* NbPtS3Se [Pm]: r2SCAN+D3(BJ) density of electronic states g(E) within roughly 0.4 eV on either side of the Fermi level 0.429 states/eV per atom
* FeAl5 [P21/m]: SG4 density of electronic states g(E) within roughly 0.4 eV on either side of the Fermi level 0.374 states/eV per atom
* MnFeCo2Ni4 [P4/mmm], platinum-on-cobalt substitution (next to 4 Mn and 8 Ni), 1 in every 8 substituted: MS0 density of electronic states g(E) within roughly 0.4 eV on either side of the Fermi level 0.524 states/eV per atom, spin polarisation in the vicinity of the Fermi level -26.14 %, total magnetization of the cell 49.14 Bohr magnetons, maximum local spin moment 3.454 Bohr magnetons
* CaCu4In [F-43m]: HSE density of electronic states g(E) within roughly 0.4 eV on either side of the Fermi level 0.311 states/eV per atom
* ScFe4Ga4Al4 [I4/mmm]: GGA-PBEsol density of electronic states g(E) within roughly 0.4 eV on either side of the Fermi level 0.576 states/eV per atom, spin polarisation in the vicinity of the Fermi level -23.88 %, maximum local spin moment 1.417 Bohr magnetons
* BaPdAlSi2 [I-4m2]: LAK density of electronic states g(E) within roughly 0.4 eV on either side of the Fermi level 0.269 states/eV per atom
* V7Co6 [R-3m]: LDA density of electronic states g(E) within roughly 0.4 eV on either side of the Fermi level 1.216 states/eV per atom
* Sr2Ag4GaSn3 [C222]: BEEF-vdW density of electronic states g(E) within roughly 0.4 eV on either side of the Fermi level 0.510 states/eV per atom
* Ag7AuSn [Imm2]: SCAN density of electronic states g(E) within roughly 0.4 eV on either side of the Fermi level 0.260 states/eV per atom
* CaZn11 [I41/amd]: HISS density of electronic states g(E) within roughly 0.4 eV on either side of the Fermi level 0.163 states/eV per atom
* Ba4GeP [Fddd]: r²SCAN density of electronic states g(E) within roughly 0.4 eV on either side of the Fermi level 0.526 states/eV per atom
* Ta3V2N5 [P-6m2], oxygen-on-nitrogen substitution (site 1 of 3), 1 in every 20 substituted: SG4 density of electronic states g(E) within roughly 0.4 eV on either side of the Fermi level 0.136 states/eV per atom
* Hf4ZnGa [P4/mcc], thallium-on-gallium substitution, 1 in every 4 substituted: r2SCAN+SOC density of electronic states g(E) within roughly 0.4 eV on either side of the Fermi level 1.045 states/eV per atom
* NbWAlC [P-3m1]: HSE12s density of electronic states g(E) within roughly 0.4 eV on either side of the Fermi level 0.340 states/eV per atom
* TaCo2Ga [Fm-3m], Zr substituting for Ta, 1 in 8: r²SCAN density of electronic states g(E) within roughly 0.4 eV on either side of the Fermi level 0.262 states/eV per atom, spin polarisation in the vicinity of the Fermi level 82.02 %, total magnetization of the cell 15 Bohr magnetons, maximum local spin moment 1.117 Bohr magnetons
* L12 Fe3Ni: LDA density of electronic states g(E) within roughly 0.4 eV on either side of the Fermi level 1.379 states/eV per atom, spin polarisation in the vicinity of the Fermi level -11.83 %, maximum local spin moment 2.351 Bohr magnetons